According to PBEsol, Ga2 S2 Se1 in Imm2, no. 44 (remark: without LO-TO splitting) has a highest zone-center phonon frequency of 334 cm-1. According to GW (G0W0@HSE06), As2 Ba1 Ge1 O8 in C2/m, no. 12 has a calculated smallest direct gap of 6.581 eV. According to r2SCAN, In2 La3 in Immm, no. 71 ((010)-plane biaxial strain: -3.6%, cell clamped out of plane) (remark: without LO-TO splitting) has a highest zone-center phonon frequency of 165 cm-1. At the HSE06 level, ordered Nb$_{0.25}$Ta$_{0.75}$ in P4$_2$/mmc, no. 131 shows a calculated band gap of 0.0 eV.